Relaxed structures from a DFT study of NH3 adsorbed on Al-terminated Ni2Al3(10-11)

They can include metastable forms and reference structures, such as a clean host or a free molecule. Learned potentials proposed many of the starting structures, and made any amorphous part.

A slab (Al60H3NNi30), relaxed in rev-vdW-DF2 with the first 50 atoms held:
94
Lattice="11.7163 0 0 -5.5533 10.3166 0 0 0 25" pbc="T T F"
Al 5.361 1.13 6
Al 1.908 3.193 6
Al -1.546 5.256 6
Al 6.716 7.32 6
Al 3.262 9.383 6
Al 2.685 0.572 6.107
Al 8.154 1.882 6.054
Al -0.769 2.635 6.107
Al 4.7 3.946 6.054
Al 7.493 4.698 6.107
Al 1.246 6.009 6.054
Al 4.039 6.762 6.107
Al -2.208 8.072 6.054
Al 0.585 8.825 6.107
Al 6.055 10.136 6.054
Ni 9.837 0.777 7.418
Ni 6.383 2.841 7.418
Ni 2.929 4.904 7.418
Ni -0.524 6.967 7.418
Ni -3.978 9.031 7.418
Ni 7.162 0.221 7.528
Ni 3.708 2.284 7.528
Ni 0.254 4.348 7.528
Ni -3.2 6.411 7.528
Ni 5.063 8.474 7.528
Al 2.598 0.427 8.839
Al -0.856 2.49 8.839
Al 7.407 4.553 8.839
Al 3.953 6.617 8.839
Al 0.499 8.68 8.839
Al 5.391 1.179 8.892
Al 8.184 1.932 8.946
Al 1.937 3.243 8.892
Al 4.73 3.995 8.946
Al -1.517 5.306 8.892
Al 1.276 6.059 8.946
Al 6.746 7.369 8.892
Al -2.178 8.122 8.946
Al 3.292 9.433 8.892
Al 6.085 10.185 8.946
Ni 7.074 0.074 10.257
Ni 3.62 2.138 10.257
Ni 0.166 4.201 10.257
Ni -3.287 6.264 10.257
Ni 4.975 8.328 10.257
Ni 0.945 1.582 10.366
Ni 9.207 3.645 10.366
Ni 5.753 5.708 10.366
Ni 2.299 7.771 10.366
Ni -1.155 9.835 10.366
Al 4.656 3.859 11.645
Al 1.191 5.926 11.637
Al -2.254 7.985 11.637
Al 5.999 10.056 11.645
Al 2.611 0.445 11.708
Al 8.097 1.787 11.675
Al -0.845 2.506 11.712
Al 7.416 4.57 11.71
Al 3.963 6.637 11.708
Al 0.517 8.711 11.727
Al 5.41 1.228 11.759
Al 1.962 3.285 11.767
Al -1.498 5.337 11.786
Al 6.772 7.412 11.767
Al 3.325 9.472 11.76
Ni 0.847 1.398 13.187
Ni 9.098 3.463 13.184
Ni 5.638 5.535 13.187
Ni 2.182 7.582 13.189
Ni -1.266 9.641 13.19
Ni 9.862 0.876 13.289
Ni 6.459 2.909 13.287
Ni 2.992 4.983 13.27
Ni -0.48 7.041 13.275
Ni -3.938 9.123 13.271
Al 5.395 1.079 14.441
Al 4.56 3.659 14.418
Al 1.079 5.712 14.405
Al -2.39 7.782 14.405
Al 3.202 9.388 14.442
Al 5.87 9.876 14.417
Al 2.747 0.64 14.461
Al -0.702 2.712 14.454
Al 1.922 3.163 14.47
Al 7.53 4.795 14.452
Al -1.564 5.224 14.505
Al 4.071 6.848 14.461
Al 6.682 7.318 14.47
Al 0.605 8.857 14.503
Al 8.055 1.719 14.596
N 8.224 2.016 16.639
H 8.819 2.832 16.838
H 8.639 1.195 17.097
H 7.303 2.182 17.062

A slab (Al60H3NNi30), relaxed in rev-vdW-DF2 with the first 50 atoms held:
94
Lattice="11.7163 0 0 -5.5533 10.3166 0 0 0 25" pbc="T T F"
Al 5.361 1.13 6
Al 1.908 3.193 6
Al -1.546 5.256 6
Al 6.716 7.32 6
Al 3.262 9.383 6
Al 2.685 0.572 6.107
Al 8.154 1.882 6.054
Al -0.769 2.635 6.107
Al 4.7 3.946 6.054
Al 7.493 4.698 6.107
Al 1.246 6.009 6.054
Al 4.039 6.762 6.107
Al -2.208 8.072 6.054
Al 0.585 8.825 6.107
Al 6.055 10.136 6.054
Ni 9.837 0.777 7.418
Ni 6.383 2.841 7.418
Ni 2.929 4.904 7.418
Ni -0.524 6.967 7.418
Ni -3.978 9.031 7.418
Ni 7.162 0.221 7.528
Ni 3.708 2.284 7.528
Ni 0.254 4.348 7.528
Ni -3.2 6.411 7.528
Ni 5.063 8.474 7.528
Al 2.598 0.427 8.839
Al -0.856 2.49 8.839
Al 7.407 4.553 8.839
Al 3.953 6.617 8.839
Al 0.499 8.68 8.839
Al 5.391 1.179 8.892
Al 8.184 1.932 8.946
Al 1.937 3.243 8.892
Al 4.73 3.995 8.946
Al -1.517 5.306 8.892
Al 1.276 6.059 8.946
Al 6.746 7.369 8.892
Al -2.178 8.122 8.946
Al 3.292 9.433 8.892
Al 6.085 10.185 8.946
Ni 7.074 0.074 10.257
Ni 3.62 2.138 10.257
Ni 0.166 4.201 10.257
Ni -3.287 6.264 10.257
Ni 4.975 8.328 10.257
Ni 0.945 1.582 10.366
Ni 9.207 3.645 10.366
Ni 5.753 5.708 10.366
Ni 2.299 7.771 10.366
Ni -1.155 9.835 10.366
Al 4.656 3.859 11.645
Al 1.191 5.926 11.637
Al -2.254 7.985 11.637
Al 5.999 10.056 11.645
Al 2.611 0.446 11.708
Al 8.097 1.787 11.675
Al -0.845 2.506 11.712
Al 7.416 4.57 11.711
Al 3.963 6.637 11.708
Al 0.517 8.711 11.727
Al 5.41 1.228 11.759
Al 1.962 3.285 11.767
Al -1.498 5.337 11.786
Al 6.771 7.412 11.767
Al 3.325 9.472 11.76
Ni 0.847 1.398 13.187
Ni 9.098 3.463 13.184
Ni 5.638 5.535 13.187
Ni 2.181 7.582 13.189
Ni -1.266 9.641 13.19
Ni 9.861 0.876 13.289
Ni 6.459 2.91 13.286
Ni 2.992 4.983 13.27
Ni -0.48 7.041 13.275
Ni -3.938 9.123 13.27
Al 5.394 1.079 14.441
Al 4.56 3.66 14.418
Al 1.079 5.713 14.405
Al -2.39 7.782 14.404
Al 3.201 9.388 14.442
Al 5.869 9.876 14.417
Al 2.746 0.64 14.461
Al -0.702 2.711 14.455
Al 1.922 3.163 14.47
Al 7.53 4.795 14.452
Al -1.564 5.223 14.505
Al 4.07 6.849 14.461
Al 6.682 7.318 14.47
Al 0.605 8.858 14.502
Al 8.055 1.719 14.596
N 8.219 2.016 16.639
H 8.832 2.819 16.84
H 8.612 1.187 17.101
H 7.3 2.205 17.057
